Simulation summary

| compound | symmetry | functional | cell volume per atom [Å³ per atom] |
|---|---|---|---|
| In3B2PSb4 | R3m, #160 | MACE-MPA-0 (machine-learned potential) | 27 |